At the r2SCAN+U level, Fe2YbO4 in C2/m shows an unscreened free-carrier plasma energy ħω_p of 1.49 eV, a smallest principal Drude plasma energy ħω_p of 0.19 eV, a lowest plasmon energy of 1.26 eV, a spectral width of the transmission window above the plasmon of 0.30 eV, a solar absorptivity of the opaque material of 81 % and a daylight transmittance of a 10 nm film of 87 %.
At the r²SCAN level, YbAl2Ge2 in P-3m1 shows an unscreened free-carrier plasma energy ħω_p of 2.71 eV, a smallest principal Drude plasma energy ħω_p of 1.84 eV, a lowest plasmon energy of 15.24 eV, a solar absorptivity of the opaque material of 58 %, a daylight transmittance of a 10 nm film of 30 % and a hyperbolic window width of 0.00 eV.
According to r²SCAN, GaZnLaSr in F-43m has an unscreened free-carrier plasma energy ħω_p of 3.13 eV, a lowest plasmon energy of 10.97 eV, a plasmonic FOM (−Re ε/Im ε) at 633 nm of 0.22, a solar absorptivity of the opaque material of 38 %, a daylight transmittance of a 10 nm film of 21 % and a mean interband ε″ (800–2500 nm) of 35.
At the r²SCAN level, AlAg5 in P-62m shows an unscreened free-carrier plasma energy ħω_p of 7.63 eV, a smallest principal Drude plasma energy ħω_p of 7.13 eV, a plasmonic FOM (−Re ε/Im ε) at 633 nm of 2.9, a solar absorptivity of the opaque material of 18 %, a daylight transmittance of a 10 nm film of 36 % and a hyperbolic window width of 0.00 eV.